Computed values

compound, symmetry, method, λ_dip (reflectance) [nm], dip reflectance [%]
RhBiSb, P21/c, DFT (r2SCAN), 720, 52
tetragonal IrNiCa₂N₂, "P4₂/mnm, no. 136", DFT (r2SCAN), 440, 34
monoclinic Zr₄AsTe₅, "C2/m, no. 12", r²SCAN+rVV10, 450, 30
orthorhombic Au₅AgPd₂, "Pbam, no. 55", DFT (r2SCAN), 500, 49